Computed values

Calculations on a (0001)-oriented slab of Mg2CuAl (thickness: approx. 13 Å, indexing: ordered cell, substitution: Zn for outermost Mg) with HLE17 yield a vacuum work function of 4.47 eV.

Calculations on Ag2Cu4As2Se3S5 in Cm with r²SCAN yield a ρ_calc of 5.122 g cm⁻³, a nearest-neighbor distance averaged over all atoms of 2.316 Å, a unit cell dimension a of 10.41 Å, a cell length b of 7.964 Å, a cell parameter along the c axis of 7.956 Å and a lattice angle β of the conventional cell of 90.41 °.